Simulation summary

compound, case, method, remark, XPS chemical shift of Co 2p3/2 from the substrate component [eV]
bare Co(0001), "surface Co atom (bonded to 9 Co, and to Hf of the adsorbate; 0.2 Å below the adsorbate-free surface's top heavy atom) beside intact adsorbed HfBr4, coverage 1.19 per nm²", RPBE ΔSCF on r2SCAN+rVV10 geometries, "its lab check passed, but had no case like this; about the mean of a spin-split line", 0.11